Calculated properties

[r²SCAN on HSE06 geometries] monoclinic hafnia, W–Sr defect pair (WHf–SrHf), charge -1, spin 1/2, about C1 symmetry, nucleus: Hf with 7 O at 2.06 to 2.26 Å, 3.45 Å from the atom with the most spin (remark: hardly checked against measurements for such a metal; the isotropic part lacks core polarization): A_iso(¹⁷⁷Hf) = 7.60 MHz, axial part (A∥ − A_iso)/2 of the ¹⁷⁷Hf hyperfine tensor = -0.19 MHz